Within HISS + transition-state theory with a kT/h prefactor, regular network O atom close to the interface of amorphous Al2O3 on amorphous In3GaZn2O8 (2.1 Å into the amorphous Al2O3 from interface 2, total charge +1, reaction: O-H → H on another O, sought towards the channel's middle) (remark: one path at one site in one model; an end point may not be fully relaxed; not checked against measurements) is found to have a log10 of the ZPE-corrected forward rate constant in s⁻¹ at 125 °C of 3.9 and a log10 of the ZPE-corrected forward rate constant in s⁻¹ at 400 °C of 7.8.

Within harmonic transition-state theory on optB88-vdW//rev-vdW-DF2, the reaction H2* → 2 H* on Ru(0001) precovered with 2.0 tmm per nm² (1.02 nm² cell, tmm: trimethylenemethane) (remark: the same calculation in rev-vdW-DF2 missed its lab check on clean surfaces' barriers) is found to have a log10 of the backward rate constant in site⁻¹ s⁻¹ at 300 °C and unit coverages of 7.2 and a log10 of the unblocked reaction probability per gas-surface encounter at 300 °C (no blocking by the layer) of 0.0.